Computed values

With r2SCAN+rVV10, we obtain for the reaction O-[C3H9Si]* + MoO2Br2 → O-MoOBr2(O[C3H9Si])* at a full inhibitor layer of (dimethylamino)trimethylsilane (bound by SiMe3(NMe2) + H* → SiC3H9* + C2H7N; 2.8 per nm²) on amorphous SiO2 with 4.1 OH/nm² (lateral cell area: 1.45 nm²) (remark: one patch of a glass that a learned potential made; the slab has a lower form) a Bader charge of the reacting Si atom at the transition state of 2.98 e and a Bader charge of the reacting Mo atom at the transition state of 2.42 e. Calculations on the reaction Mo(CO)6 → MoC6O6(NH2)* (in which the surface's Si-N bond parts, with what it took from the surface in brackets) on amorphous Si3N4 surface with 4.3 NH2 nm⁻² and 4.3 NH nm⁻² (lateral cell area: 1.16 nm²) with r2SCAN+rVV10 (remark: one patch of a glass that a learned potential made; the slab has a lower form) yield a Bader charge of the reacting Si atom at the transition state of 3.20 e, a Bader charge of the reacting N atom at the transition state of -1.21 e, a Bader charge of the reacting C atom at the transition state of 0.88 e and a Bader charge of the reacting O atom at the transition state of -1.35 e.